Hf2ZrS6 (space group P-3m1), P substituting for S (site 2 of 3), 1 in 24 / PBE+D3(BJ) / lattice parameter a: 3.610 Å / unit-cell edge length c: 17.01 Å / ⟨d⟩ from the doped site to its 3 NNs: 2.562 Å / volume change per atom: -1.315 %
Hf2Ti2NbN5 (space group R3m) / r2SCAN / lattice parameter a: 3.117 Å / unit-cell edge length c: 37.90 Å
rutile O₂V / PBEsol / lattice parameter a: 4.540 Å / unit-cell edge length c: 2.806 Å / mass per unit volume: 4.762 g/cm3 / mean NN distance: 1.907 Å / shortest interatomic distance: 1.907 Å [lab value: a = 4.555, c = 2.851 Å (rutile, metallic phase, above 340 K), density = 4.65 g/cm³ (tetragonal, theoretical density)]
barium niobium titanium oxide Ba₂NbTiO₆ (space group No. 123) / PBE / lattice parameter a: 4.082 Å / unit-cell edge length c: 8.156 Å
AlBMo MAB phase, Cl(B), 1 out of 10 / r2SCAN / lattice parameter a: 3.233 Å / lattice parameter b: 14.25 Å / unit-cell edge length c: 3.166 Å / ⟨d⟩ from the doped site to its 2 NNs: 2.170 Å / volume change per atom: 5.197 %
yttrium aluminum oxide YAlO₃ (space group No. 167) / PBE / lattice parameter a: 5.305 Å / unit-cell edge length c: 12.75 Å
Heusler AlRu₂Ti, Nb(Al), x_Nb = 25% / r2SCAN / lattice parameter a: 6.100 Å / ⟨d⟩ from the doped site to its 8 NNs: 2.643 Å / volume change per atom: 2.179 %
lead titanium tin oxide Pb₂TiSnO₆ (space group No. 107) / PBEsol / lattice parameter a: 5.656 Å / unit-cell edge length c: 8.082 Å
HfTi2NiSi4 (space group Pm) / PBEsol / lattice parameter a: 4.943 Å / lattice parameter b: 3.736 Å / unit-cell edge length c: 6.515 Å / lattice angle β of the conventional cell: 100.6 degrees
W₇Mo intermetallic (space group No. 115) / PBEsol / lattice parameter a: 5.040 Å / unit-cell edge length c: 5.017 Å
indium gallium aluminum arsenide InGa₂Al₃As₆ (space group No. 1), Sn(Ga) (site 1 of 2), 1 out of 4 / PBEsol / lattice parameter a: 4.112 Å / lattice parameter b: 7.083 Å / unit-cell edge length c: 10.80 Å / ⟨d⟩ from the doped site to its 4 NNs: 2.649 Å / volume change per atom: 2.627 %
titanium vanadium oxide Ti₃VO₈ (space group No. 12) / PBEsol / lattice parameter a: 9.156 Å / lattice parameter b: 5.826 Å / unit-cell edge length c: 4.577 Å / mass per unit volume: 4.387 g/cm3 / mean NN distance: 1.921 Å / lattice angle β of the conventional cell: 90.28 degrees